First-principles data

* RhSi (P213), B20 structure, in tension along [100], other stresses relaxed: DFT-r2SCAN (remark: this method missed its lab check) ideal tensile strength (first peak of the true stress) 7.69 GPa, ratio of the ideal strength to the Young's modulus 0.033
* amorphous indium gallium oxide with an atomic In:Ga ratio of 1:5, O atom (bonded to 1 In and 2 Ga; 3.74 Å from the defect) at an O vacancy (charge +2; the missing O was bonded to 1 In and 2 Ga; nearest metals Ga at 2.1 Å, In at 2.3 Å, Ga at 3.1 Å, Ga at 3.5 Å and In at 3.6 Å): LAK on r²SCAN geometries (remark: such values missed their lab check; a learned potential made the glass) quadrupole coupling C_Q of ¹⁷O 3.71 MHz